Simulation summary

lead orthogermanate (Pb2GeO4) [#1]; rVV10; computed smallest direct gap 1.738 eV
B2CTe [I-42d]; HSE06; computed smallest direct gap 0.980 eV
Mg4SSe2Te [P-4m2], +0.8% uniaxial strain along [110]; HSE06; computed smallest direct gap 3.024 eV
Ba2BiI [R-3m]; HSE06; computed smallest direct gap 1.570 eV; hole mass (harmonic mean over directions) 0.555 m_e
stannic selenide (SnSe2) [#122]; HSE06; computed smallest direct gap 2.323 eV [measured: SnSe2 (CdI2 type, P-3m1): smallest direct gap = 1.62 eV (single crystal, 300 K, forbidden direct transitions, optical absorption edge)]
Sr4SeS2Te [Pmmm], on the lattice of Ba4SeS2Te; r2SCAN; computed smallest direct gap 2.786 eV
HgRb4Sb2 [#166]; DD-r²SCANH; computed smallest direct gap 1.893 eV
zinc monoselenide (ZnSe) [#156], +3% biaxial strain in the (0001) plane, other dimensions held; HSE06; computed smallest direct gap 2.120 eV [measured: unstrained ZnSe (zincblende, F-43m): band gap = 2.7 eV (298 K)]
AlCuSe4Sn [#82], -1% biaxial strain in the (001) plane; PBEsol; computed smallest direct gap 0.432 eV
AlAs2In3P2 [#35]; r²SCANh; computed smallest direct gap 1.550 eV
rutile SnO2 [P42/mnm], +3.6% biaxial strain in the (110) plane, other dimensions held; PBEsol+D3; computed smallest direct gap 0.294 eV [measured: unstrained SnO2 (rutile, P42/mnm): band gap = 3.5 eV]
GeK3Se3 [#12], -1.2% biaxial strain in the (010) plane; evGW@r²SCAN; computed smallest direct gap 4.181 eV